{"compound": "a-InZnO (In:Zn = 2:1)", "system": "O atom (bonded to 3 In; 3.99 Å from the defect) at an O vacancy (charge +2; the missing O was bonded to 3 In; nearest metals In at 2.0 Å, In at 2.3 Å, Zn at 3.3 Å, In at 3.3 Å and In at 3.6 Å)", "method": "r²SCAN", "remark": "not checked against measurements; a learned potential made the glass; the structure isn't a minimum in HSE06; includes a lasting rearrangement of the glass; without the cell's charged background, about 0.2 eV higher per unit of positive charge; with the core hole its sign may differ", "initial-state ΔBE(O 1s) vs. the O mean in the defect-free film [eV]": -0.41, "ΔE_B(O 1s, initial state) with respect to the same site in the defect-free cell [eV]": -0.23}
{"compound": "a-GaZnO (Ga:Zn = 5:1)", "system": "O atom (bonded to 2 Ga and 1 Zn; 3.04 Å from the defect) at an O vacancy holding two H (charge +2; as one H on metal and a hydroxyl; the missing O was bonded to 3 Ga; nearest metals Ga at 1.8 Å, Ga at 2.0 Å, Ga at 2.2 Å, Ga at 3.1 Å and Zn at 3.6 Å)", "method": "r²SCAN", "remark": "not checked against measurements; a learned potential made the glass; without the cell's charged background, about 0.2 eV higher per unit of positive charge; with the core hole its sign may differ", "initial-state ΔBE(O 1s) vs. the O mean in the defect-free film [eV]": -0.08, "ΔE_B(O 1s, initial state) with respect to the same site in the defect-free cell [eV]": 0.33}
{"compound": "amorphous In-Ga oxide (In:Ga = 2:1)", "system": "O atom (neighbours Ga at 1.81 Å (which has 4 O), Ga at 1.90 Å (4 O), In at 2.13 Å (6 O); 3.4 Å from the defect) at an O vacancy (charge 0; the missing O was bonded to 1 In and 2 Ga; nearest metals In at 1.5 Å, Ga at 1.9 Å, In at 3.2 Å, Ga at 3.2 Å and Ga at 3.4 Å)", "method": "r²SCAN", "remark": "not checked against measurements; a learned potential made the glass; includes a lasting rearrangement of the glass; with the core hole its sign may differ", "initial-state ΔBE(O 1s) vs. the O mean in the defect-free film [eV]": -0.02, "ΔE_B(O 1s, initial state) with respect to the same site in the defect-free cell [eV]": 0.49}
{"compound": "a-GaZnO (Ga:Zn = 1:1)", "system": "O atom (bonded to 2 Ga and 1 Zn; 2.87 Å from the defect) at an O vacancy (charge 0; the missing O was bonded to 2 Ga and 1 Zn; nearest metals Ga at 1.7 Å, Zn at 1.9 Å, Ga at 2.9 Å, Ga at 3.0 Å and Ga at 3.6 Å)", "method": "r²SCAN", "remark": "not checked against measurements; a learned potential made the glass; includes a lasting rearrangement of the glass; with the core hole its sign may differ", "initial-state ΔBE(O 1s) vs. the O mean in the defect-free film [eV]": -0.10, "ΔE_B(O 1s, initial state) with respect to the same site in the defect-free cell [eV]": 0.17}
{"compound": "a-InZnO (In:Zn = 5:1)", "system": "O atom (bonded to 3 In; 2.81 Å from the defect) at interstitial H (charge -1; as H on metal; nearest metals Zn at 1.7 Å, In at 2.0 Å, Zn at 2.5 Å, Zn at 3.2 Å and In at 3.3 Å)", "method": "r²SCAN", "remark": "not checked against measurements; a learned potential made the glass; usually not the lowest form at this charge; without the cell's charged background, about 0.2 eV higher per unit of positive charge; with the core hole its sign may differ", "initial-state ΔBE(O 1s) vs. the O mean in the defect-free film [eV]": -0.31, "ΔE_B(O 1s, initial state) with respect to the same site in the defect-free cell [eV]": -0.12}
{"compound": "a-In–Ga–Zn–O with cation ratio In:Ga:Zn = 5:1:6", "system": "O atom (bonded to 1 In, 1 Ga and 1 Zn; 3.92 Å from the defect) at an O vacancy (charge 0; the missing O was bonded to 2 In and 2 Zn; nearest metals In at 1.7 Å, Zn at 1.7 Å, In at 2.4 Å, Zn at 2.7 Å and Zn at 3.1 Å)", "method": "r²SCAN", "remark": "not checked against measurements; a learned potential made the glass; with the core hole its sign may differ", "initial-state ΔBE(O 1s) vs. the O mean in the defect-free film [eV]": -0.24, "ΔE_B(O 1s, initial state) with respect to the same site in the defect-free cell [eV]": 0.05}
{"compound": "amorphous In-Ga-Zn oxide (In:Ga:Zn = 1:2:1)", "system": "O atom (bonded to 1 In and 3 Ga; to 2 Ga without the defect; 2.67 Å from the defect) at interstitial H (charge -1; as H on metal; nearest metals Ga at 1.6 Å, Ga at 2.7 Å, Ga at 2.9 Å, Zn at 3.2 Å and Zn at 3.4 Å)", "method": "r²SCAN", "remark": "not checked against measurements; a learned potential made the glass; usually not the lowest form at this charge; without the cell's charged background, about 0.2 eV higher per unit of positive charge; with the core hole its sign may differ", "initial-state ΔBE(O 1s) vs. the O mean in the defect-free film [eV]": 0.12, "ΔE_B(O 1s, initial state) with respect to the same site in the defect-free cell [eV]": -0.10}
{"compound": "a-InGaO (In:Ga = 3:1)", "system": "O atom (bonded to 4 In; 2.76 Å from the defect) at an O vacancy (charge +2; the missing O was bonded to 2 In and 2 Ga; nearest metals Ga at 2.0 Å, Ga at 2.1 Å, In at 2.6 Å, In at 2.7 Å and In at 3.6 Å)", "method": "r²SCAN", "remark": "not checked against measurements; a learned potential made the glass; without the cell's charged background, about 0.2 eV higher per unit of positive charge; with the core hole its sign may differ", "initial-state ΔBE(O 1s) vs. the O mean in the defect-free film [eV]": 0.09, "ΔE_B(O 1s, initial state) with respect to the same site in the defect-free cell [eV]": 0.02}
{"compound": "a-In–Ga–Zn–O with cation ratio In:Ga:Zn = 1:1:4", "system": "O atom (bonded to 1 Ga and 2 Zn; 2.89 Å from the defect) (the higher in shift of 2 such) at interstitial H (charge -1; as H on metal; nearest metals Zn at 1.6 Å, Ga at 2.2 Å, Ga at 2.6 Å, Ga at 3.0 Å and Zn at 3.1 Å)", "method": "r²SCAN", "remark": "not checked against measurements; a learned potential made the glass; usually not the lowest form at this charge; includes a lasting rearrangement of the glass; without the cell's charged background, about 0.2 eV higher per unit of positive charge; with the core hole its sign may differ", "initial-state ΔBE(O 1s) vs. the O mean in the defect-free film [eV]": 0.02, "ΔE_B(O 1s, initial state) with respect to the same site in the defect-free cell [eV]": -0.09}
{"compound": "a-In–Ga–Zn–O with cation ratio In:Ga:Zn = 2:1:3", "system": "O atom (bonded to 2 In and 2 Zn; 2.98 Å from the defect) at an O vacancy holding one H (charge +1; as H on metal; the missing O was bonded to 4 In; nearest metals In at 2.1 Å, In at 2.2 Å, In at 2.4 Å, In at 2.7 Å and Zn at 3.0 Å)", "method": "r²SCAN", "remark": "not checked against measurements; a learned potential made the glass; without the cell's charged background, about 0.2 eV higher per unit of positive charge; with the core hole its sign may differ", "initial-state ΔBE(O 1s) vs. the O mean in the defect-free film [eV]": -0.20, "ΔE_B(O 1s, initial state) with respect to the same site in the defect-free cell [eV]": 0.05}
{"compound": "amorphous form of Ga2O3", "system": "O atom (bonded to 3 Ga; 2.25 Å from the defect) at an O vacancy (charge +2; the missing O was bonded to 3 Ga; nearest metals Ga at 1.9 Å, Ga at 2.2 Å, Ga at 2.9 Å, Ga at 3.0 Å and Ga at 3.2 Å)", "method": "r²SCAN", "remark": "not checked against measurements; a learned potential made the glass; includes a lasting rearrangement of the glass; without the cell's charged background, about 0.2 eV higher per unit of positive charge; with the core hole its sign may differ", "initial-state ΔBE(O 1s) vs. the O mean in the defect-free film [eV]": 0.81, "ΔE_B(O 1s, initial state) with respect to the same site in the defect-free cell [eV]": 0.57}
{"compound": "a-InGaO (In:Ga = 1:2)", "system": "O atom (bonded to 3 Ga; 3.01 Å from the defect) at an O vacancy holding two H (charge +2; as one H on metal and a hydroxyl; the missing O was bonded to 2 In and 1 Ga; nearest metals Ga at 1.9 Å, In at 2.3 Å, In at 2.4 Å, In at 3.4 Å and Ga at 3.5 Å)", "method": "r²SCAN", "remark": "not checked against measurements; a learned potential made the glass; includes a lasting rearrangement of the glass; without the cell's charged background, about 0.2 eV higher per unit of positive charge; with the core hole its sign may differ", "initial-state ΔBE(O 1s) vs. the O mean in the defect-free film [eV]": -0.21, "ΔE_B(O 1s, initial state) with respect to the same site in the defect-free cell [eV]": -0.05}
{"compound": "a-GaZnO (Ga:Zn = 1:5)", "system": "O atom (neighbours Zn at 1.92 Å (which has 3 O), Zn at 1.99 Å (4 O), Zn at 2.00 Å (4 O), Zn at 2.06 Å (3 O); 2.91 Å from the defect) at an O vacancy holding two H (charge 0; as two H on metals; the missing O was bonded to 2 Ga and 1 Zn; nearest metals Ga at 1.8 Å, Zn at 2.0 Å, Ga at 2.8 Å, Zn at 3.2 Å and Zn at 3.3 Å)", "method": "r²SCAN", "remark": "not checked against measurements; a learned potential made the glass; includes a lasting rearrangement of the glass; with the core hole its sign may differ", "initial-state ΔBE(O 1s) vs. the O mean in the defect-free film [eV]": 0.79, "ΔE_B(O 1s, initial state) with respect to the same site in the defect-free cell [eV]": 0.65}
{"compound": "amorphous In-Ga-Zn oxide (In:Ga:Zn = 3:1:1)", "system": "O atom (bonded to 2 In and 1 Ga; 2.80 Å from the defect) at an O vacancy holding one H (charge +1; as H on metal; the missing O was bonded to 3 In and 1 Zn; nearest metals In at 2.1 Å, In at 2.2 Å, Zn at 2.2 Å, In at 2.4 Å and Ga at 2.9 Å)", "method": "r²SCAN", "remark": "not checked against measurements; a learned potential made the glass; without the cell's charged background, about 0.2 eV higher per unit of positive charge; with the core hole its sign may differ", "initial-state ΔBE(O 1s) vs. the O mean in the defect-free film [eV]": 0.03, "ΔE_B(O 1s, initial state) with respect to the same site in the defect-free cell [eV]": 0.15}
{"compound": "a-GaZnO (Ga:Zn = 1:2)", "system": "O atom (bonded to 4 Zn; 3.25 Å from the defect) at an O vacancy (charge 0; the missing O was bonded to 4 Zn; nearest metals Zn at 1.7 Å, Zn at 1.8 Å, Zn at 2.0 Å, Zn at 3.1 Å and Zn at 3.3 Å)", "method": "r²SCAN", "remark": "not checked against measurements; a learned potential made the glass; with the core hole its sign may differ", "initial-state ΔBE(O 1s) vs. the O mean in the defect-free film [eV]": -0.15, "ΔE_B(O 1s, initial state) with respect to the same site in the defect-free cell [eV]": 0.01}
{"compound": "a-InGaO (In:Ga = 1:1)", "system": "O atom (neighbours Ga at 1.86 Å (which has 4 O), In at 2.12 Å (5 O), In at 2.14 Å (5 O); 2.19 Å from the defect) at an O vacancy (charge +2; the missing O was bonded to 1 In and 2 Ga; nearest metals Ga at 1.8 Å, Ga at 2.3 Å, In at 2.5 Å, In at 3.1 Å and In at 3.4 Å)", "method": "r²SCAN", "remark": "not checked against measurements; a learned potential made the glass; without the cell's charged background, about 0.2 eV higher per unit of positive charge; with the core hole its sign may differ", "initial-state ΔBE(O 1s) vs. the O mean in the defect-free film [eV]": 0.52, "ΔE_B(O 1s, initial state) with respect to the same site in the defect-free cell [eV]": 0.77}
{"compound": "a-In–Ga–Zn–O with cation ratio In:Ga:Zn = 5:1:3", "system": "O atom (bonded to 1 Ga and 2 Zn; 1.67 Å from the defect) at interstitial H (charge -1; as a hydroxyl; nearest metals Zn at 2.3 Å, Zn at 2.4 Å, In at 2.5 Å, Zn at 2.7 Å and Ga at 2.8 Å)", "method": "r²SCAN", "remark": "not checked against measurements; a learned potential made the glass; the structure isn't a minimum in HSE06; it may ionize in a larger cell; metals trap two of the electrons, and in HSE06 such forms are almost never as stable as charge +1; includes a lasting rearrangement of the glass; without the cell's charged background, about 0.2 eV higher per unit of positive charge; with the core hole its sign may differ", "initial-state ΔBE(O 1s) vs. the O mean in the defect-free film [eV]": 0.13, "ΔE_B(O 1s, initial state) with respect to the same site in the defect-free cell [eV]": -0.32}
{"compound": "low-density a-InGaZnO4 model with ρ = 4.75 g·cm⁻³", "system": "O atom (bonded to 1 In, 1 Ga and 1 Zn; to 1 In, 1 Ga and 2 Zn without the defect; 2.11 Å from the defect) at an O vacancy (charge +2; the missing O was bonded to 2 Ga and 2 Zn; nearest metals Ga at 1.7 Å, Zn at 2.1 Å, Ga at 2.5 Å, Zn at 2.7 Å and Ga at 3.1 Å)", "method": "r²SCAN", "remark": "not checked against measurements; a learned potential made the glass; includes a lasting rearrangement of the glass; without the cell's charged background, about 0.2 eV higher per unit of positive charge; with the core hole its sign may differ", "initial-state ΔBE(O 1s) vs. the O mean in the defect-free film [eV]": 0.20, "ΔE_B(O 1s, initial state) with respect to the same site in the defect-free cell [eV]": -0.05}
{"compound": "a-InZnO (In:Zn = 1:3)", "system": "O atom (bonded to 1 In and 3 Zn; 3.38 Å from the defect) at an O vacancy holding one H (charge -1; as H on metal; the missing O was bonded to 1 In and 3 Zn; nearest metals In at 1.5 Å, Zn at 1.8 Å, Zn at 1.9 Å, Zn at 2.2 Å and In at 3.3 Å)", "method": "r²SCAN", "remark": "not checked against measurements; a learned potential made the glass; it may ionize in a larger cell; metals trap two of the electrons, and in HSE06 such forms are almost never as stable as charge +1; without the cell's charged background, about 0.2 eV higher per unit of positive charge; with the core hole its sign may differ", "initial-state ΔBE(O 1s) vs. the O mean in the defect-free film [eV]": -0.23, "ΔE_B(O 1s, initial state) with respect to the same site in the defect-free cell [eV]": 0.18}
{"compound": "a-In–Ga–Zn–O with cation ratio In:Ga:Zn = 1:4:1", "system": "O atom (bonded to 2 Ga and 1 Zn; to 2 Ga and 2 Zn without the defect; 3.24 Å from the defect) at interstitial H (charge -1; as a hydroxyl; nearest metals Zn at 2.7 Å, In at 2.7 Å, In at 3.1 Å, Zn at 3.2 Å and Ga at 3.3 Å)", "method": "r²SCAN", "remark": "not checked against measurements; a learned potential made the glass; metals trap two of the electrons, and in HSE06 such forms are almost never as stable as charge +1; without the cell's charged background, about 0.2 eV higher per unit of positive charge; with the core hole its sign may differ", "initial-state ΔBE(O 1s) vs. the O mean in the defect-free film [eV]": 0.09, "ΔE_B(O 1s, initial state) with respect to the same site in the defect-free cell [eV]": -0.28}
{"compound": "amorphous In-Zn oxide (In:Zn = 1:5)", "system": "O atom (bonded to 2 In and 2 Zn; to 2 In and 1 Zn without the defect; 3.75 Å from the defect) at interstitial H (charge +1; as a hydroxyl; nearest metals Zn at 2.4 Å, Zn at 2.4 Å, Zn at 2.5 Å, In at 2.7 Å and Zn at 2.7 Å)", "method": "r²SCAN", "remark": "not checked against measurements; a learned potential made the glass; without the cell's charged background, about 0.2 eV higher per unit of positive charge; with the core hole its sign may differ", "initial-state ΔBE(O 1s) vs. the O mean in the defect-free film [eV]": 0.27, "ΔE_B(O 1s, initial state) with respect to the same site in the defect-free cell [eV]": 0.55}
{"compound": "amorphous In-Ga-Zn oxide (In:Ga:Zn = 1:3:6)", "system": "O atom (bonded to 2 Ga and 1 Zn; to 2 Ga and 2 Zn without the defect; 2.47 Å from the defect) at an O vacancy (charge 0; the missing O was bonded to 1 Ga and 3 Zn; nearest metals Ga at 1.6 Å, Zn at 1.6 Å, Zn at 2.1 Å, Zn at 2.4 Å and Ga at 3.4 Å)", "method": "r²SCAN", "remark": "not checked against measurements; a learned potential made the glass; with the core hole its sign may differ", "initial-state ΔBE(O 1s) vs. the O mean in the defect-free film [eV]": -0.14, "ΔE_B(O 1s, initial state) with respect to the same site in the defect-free cell [eV]": -0.10}
{"compound": "a-In–Ga–Zn–O with cation ratio In:Ga:Zn = 1:3:2", "system": "O atom (bonded to 1 In, 1 Ga and 1 Zn; 2.78 Å from the defect) at an O vacancy (charge 0; the missing O was bonded to 2 Ga and 1 Zn; nearest metals Ga at 1.7 Å, Ga at 1.7 Å, Zn at 2.8 Å, Ga at 3.2 Å and Ga at 3.3 Å)", "method": "r²SCAN", "remark": "not checked against measurements; a learned potential made the glass; with the core hole its sign may differ", "initial-state ΔBE(O 1s) vs. the O mean in the defect-free film [eV]": -0.04, "ΔE_B(O 1s, initial state) with respect to the same site in the defect-free cell [eV]": 0.02}
{"compound": "a-In–Ga–Zn–O with cation ratio In:Ga:Zn = 2:3:1", "system": "O atom (bonded to 2 Ga and 2 Zn; 2.92 Å from the defect) at interstitial H (charge -1; as H on metal; nearest metals Ga at 1.9 Å, In at 1.9 Å, Ga at 3.0 Å, Ga at 3.2 Å and Ga at 3.3 Å)", "method": "r²SCAN", "remark": "not checked against measurements; a learned potential made the glass; usually not the lowest form at this charge; without the cell's charged background, about 0.2 eV higher per unit of positive charge; with the core hole its sign may differ", "initial-state ΔBE(O 1s) vs. the O mean in the defect-free film [eV]": 0.51, "ΔE_B(O 1s, initial state) with respect to the same site in the defect-free cell [eV]": -0.14}